First-principles data

heterostructure of monolayer HfSe2 on polar monolayer CuInP2Se6, √3×√3 on 1×1 cells, rotated by 30°, the polar layer strained to fit; r2SCAN+rVV10 (remark: not checked against measurements); biaxial strain ε applied to the CuInP2Se6 layer 1.2 %; magnitude of the electrostatic potential step across a lone CuInP2Se6 layer on this lattice 0.373 V; biaxial strain ε applied to the HfSe2 layer 0.00 %
heterostructure of monolayer WS2 on polar monolayer CuInP2Se6, 2×2 on 1×1 cells, the polar layer strained to fit; r2SCAN+rVV10 (remark: not checked against measurements); biaxial strain ε applied to the CuInP2Se6 layer -1.08 %; magnitude of the electrostatic potential step across a lone CuInP2Se6 layer on this lattice 0.376 V; biaxial strain ε applied to the WS2 layer 0.00 %